Computed values

According to r²SCAN+rVV10, an isolated slab with 6 metal-atom layers built from bulk P42/nmc ZrO₂ in the (101) orientation (indices w.r.t. 3.6×3.6×5.2 Å cell, 1×2 in-plane repeat, clean) (remark: not checked against measurements) has a surface stress σ_s parallel to the 7.19 Å side of the cell (+ tensile, − compressive) of 3.26 N/m, a surface stress f_⊥ (perpendicular to the 7.19 Å cell edge, positive for tension) of 4.54 N/m and a shear surface stress abs(f_12) (axis 1 along the 7.19 Å lattice vector) of 0.01 N/m.